{"formula": "4H-SiC", "case": "defect pair of a fluorine dopant on a carbon site and a nitrogen dopant on a carbon site, 4H polytype, charge -1, C1 symmetry, atom: the defect's N, with 3 Si as neighbours", "xc": "r2SCAN meta-GGA", "single-atom (Einstein) wavenumber (stiffest axis, with all other atoms held) [cm-1]": 822, "single-atom (Einstein) wavenumber (middle axis, with all other atoms held) [cm-1]": 711, "single-atom (Einstein) wavenumber (softest axis, with all other atoms held) [cm-1]": 504}